Ir4 Sc1 Zn8 (space group I4/mmm) by r²SCAN → interband ε2 (0.5 eV) 66, interband ε2 (0.75 eV) 26, interband ε2 (1 eV) 17, interband ε2 (1.25 eV) 15, interband ε2 (1.5 eV) 12, interband ε2 (2 eV) 7.2
In4 Ir1 Rh3 (space group P4/mmm) by r²SCAN → interband ε2 (3 eV) 11, interband ε2 (5 eV) 8.0
Au1 In2 Sc1 (space group P4/mmm) by r²SCAN → interband ε2 (3 eV) 13, interband ε2 (5 eV) 7.6
Co1 Si3 Y2 (space group P6/mmm) by r²SCAN → interband ε2 (0.5 eV) 47, interband ε2 (0.75 eV) 35, interband ε2 (1 eV) 23, interband ε2 (1.25 eV) 16, interband ε2 (1.5 eV) 17, interband ε2 (2 eV) 14
Cu1 Mg4 Pt1 (space group I422) by r²SCAN → interband ε2 (3 eV) 6.6, interband ε2 (5 eV) 3.9
Cu2 Mg1 Rh1 (space group F-43m) by r²SCAN → interband ε2 (3 eV) 10, interband ε2 (5 eV) 7.5
Co2 Ir1 Ni2 (space group C2/m) by r²SCAN → interband ε2 (3 eV) 18, interband ε2 (5 eV) 5.6
La1 Rh2 Sn2 (space group P4/nmm) by r²SCAN → interband ε2 (3 eV) 8.4, interband ε2 (5 eV) 7.3
Ho6Mn23 (space group Fm-3m) by r²SCAN → interband ε2 (3 eV) 11, interband ε2 (5 eV) 6.8
Al2 Fe2 Ir1 Mn2 Pt1 (space group P-4m2) by r²SCAN → interband ε2 (3 eV) 16, interband ε2 (5 eV) 7.9
Ca1 Ir5 Ti4 (space group P4/mmm) by r²SCAN → interband ε2 (3 eV) 24, interband ε2 (5 eV) 12
SrNiSn4 (space group Cmcm) by r²SCAN → interband ε2 (3 eV) 12, interband ε2 (5 eV) 6.0
Ag9 Ga2 Sn1 (space group P4/mmm) by r²SCAN → interband ε2 (0.5 eV) 86, interband ε2 (0.75 eV) 34, interband ε2 (1 eV) 37, interband ε2 (1.25 eV) 24, interband ε2 (1.5 eV) 12, interband ε2 (2 eV) 4.3
Pd4 Zn3 Zr1 (space group R-3m) by r²SCAN → interband ε2 (0.5 eV) 69, interband ε2 (0.75 eV) 47, interband ε2 (1 eV) 26, interband ε2 (1.25 eV) 19, interband ε2 (1.5 eV) 12, interband ε2 (2 eV) 15
Mg8Ir2Pt (space group Immm) by r²SCAN → interband ε2 (0.5 eV) 48, interband ε2 (0.75 eV) 32, interband ε2 (1 eV) 34, interband ε2 (1.25 eV) 35, interband ε2 (1.5 eV) 25, interband ε2 (2 eV) 14
Au1 Mg2 Sc1 (space group P4mm) by r²SCAN → interband ε2 (3 eV) 12, interband ε2 (5 eV) 3.7
B1 Cr1 Ti1 (space group C2/m) by r²SCAN → interband ε2 (3 eV) 20, interband ε2 (5 eV) 11
Ca3 Pd4 Si4 (space group Immm) by r²SCAN → interband ε2 (3 eV) 6.2, interband ε2 (5 eV) 5.9
P4 Rh6 Y1 (space group P-6) by r²SCAN → interband ε2 (3 eV) 14, interband ε2 (5 eV) 10
Ir2 Nb5 Ta1 (space group P-4m2) by r²SCAN → interband ε2 (0.5 eV) 78, interband ε2 (0.75 eV) 73, interband ε2 (1 eV) 65, interband ε2 (1.25 eV) 44, interband ε2 (1.5 eV) 42, interband ε2 (2 eV) 37
O1 Sc2 Si2 Sr2 (space group I4/mmm) by r²SCAN → interband ε2 (0.5 eV) 14, interband ε2 (0.75 eV) 16, interband ε2 (1 eV) 13, interband ε2 (1.25 eV) 12, interband ε2 (1.5 eV) 13, interband ε2 (2 eV) 10
In1 Ru3 Zr2 (space group P4/mmm) by r²SCAN → interband ε2 (0.5 eV) 23, interband ε2 (0.75 eV) 9.5, interband ε2 (1 eV) 12, interband ε2 (1.25 eV) 16, interband ε2 (1.5 eV) 18, interband ε2 (2 eV) 20
Ga4 Mg1 Ni5 (space group P4/mmm) by r²SCAN → interband ε2 (0.5 eV) 49, interband ε2 (0.75 eV) 18, interband ε2 (1 eV) 8.5, interband ε2 (1.25 eV) 7.5, interband ε2 (1.5 eV) 7.6, interband ε2 (2 eV) 9.1
Pr1 Pt1 Sn1 (space group Pnma) by r²SCAN → interband ε2 (3 eV) 10, interband ε2 (5 eV) 9.3
Cu1 Pt2 Rh1 (space group Cmmm) by r²SCAN → interband ε2 (3 eV) 11, interband ε2 (5 eV) 4.9
CaSc4Cu5 (space group P4/mmm) by r²SCAN → interband ε2 (0.5 eV) 119, interband ε2 (0.75 eV) 34, interband ε2 (1 eV) 13, interband ε2 (1.25 eV) 7.1, interband ε2 (1.5 eV) 6.5, interband ε2 (2 eV) 7.4
C1 Co2 Zr8 (space group C2/m) by r²SCAN → interband ε2 (0.5 eV) 88, interband ε2 (0.75 eV) 59, interband ε2 (1 eV) 40, interband ε2 (1.25 eV) 32, interband ε2 (1.5 eV) 28, interband ε2 (2 eV) 21
HgSbAs (space group R3m) by r²SCAN+rVV10 → interband ε2 (3 eV) 19, interband ε2 (5 eV) 6.8
Ru2 Se1 Te3 (space group Pm) by r²SCAN+rVV10 → interband ε2 (3 eV) 16, interband ε2 (5 eV) 8.3
Ta2Ni3B2 (space group Cmmm) by r²SCAN → interband ε2 (0.5 eV) 73, interband ε2 (0.75 eV) 52, interband ε2 (1 eV) 45, interband ε2 (1.25 eV) 37, interband ε2 (1.5 eV) 33, interband ε2 (2 eV) 24
Ni1 Sr4 Zn3 (space group Pmm2) by r²SCAN → interband ε2 (3 eV) 4.3, interband ε2 (5 eV) 2.7
Ag2 Ba3 In1 (space group Cmmm) by r²SCAN → interband ε2 (0.5 eV) 50, interband ε2 (0.75 eV) 48, interband ε2 (1 eV) 25, interband ε2 (1.25 eV) 16, interband ε2 (1.5 eV) 9.1, interband ε2 (2 eV) 7.5